Calculated properties

Compound; Symmetry; System; Method; Remark; Result
Y2GeSiO7; Cm; -0.75% uniaxial strain along [001]; MACE-MPA-0 (machine-learned potential); -; V/N 13.9 Å³/atom
SSeSn2; P4/mmm, no. 123; +0.8% uniaxial strain along [100]; r²SCAN; -; V/N 26.0 Å³/atom
GeHfN8Si4; Pm, no. 6; -1.2% biaxial strain in the (001) plane; GGA-PBEsol; doubtful; directional harmonic mean hole mass ⟨1/m_h*⟩⁻¹ 1.331 m0
ScAlSi2O7; C2; +1.5% biaxial strain in the (100) plane; GLLB-SC; doubtful; directional harmonic mean hole mass ⟨1/m_h*⟩⁻¹ 3.163 m0
ScSbSeTe2; -; sheet, +2.4% biaxial strain in its plane; GGA-PBE; doubtful; ionisation energy 5.90 eV
HfO8V2W; Cmmm, no. 65; spins ferromagnetic; DFT-LDA; -; "density of states within about 0.4 eV of the Fermi energy 0.532 states/eV per atom; spin polarization ratio near the Fermi energy 74.41 %; highest spin moment of any atom 1.443 Bohr magnetons"
BiGeSbSe4; I-4m2, no. 119; -; PET-OMAD-S (machine-learned potential); -; formation enthalpy -0.20 eV/atom
NbRu3TaTi; Pmm2, no. 25; -2.25% biaxial strain in the (001) plane; GGA-PBEsol; -; "largest Ta–ligand distance in the first coordination shell 3.353 Å; out-of-plane strain ε_⊥ for the (001) orientation 2.650 %"
NbO4Ru; Cmmm, no. 65; -; LAK; -; "density of states within about 0.2 eV of the Fermi energy 0.340 states/eV per atom; spin polarization ratio near the Fermi energy -71.23 %; highest spin moment of any atom 0.974 Bohr magnetons"
BaHfO6SrTi; F-43m, no. 216; -; HSE; -; theoretical energy gap 4.02 eV
MoO6W; -; nanosheet, -0.75% biaxial strain in its plane; GGA-PBEsol; doubtful; conduction band minimum below the vacuum level 7.14 eV
CCr2Ge MAX phase; -; -; GGA-PBE; -; formation enthalpy -0.11 eV/atom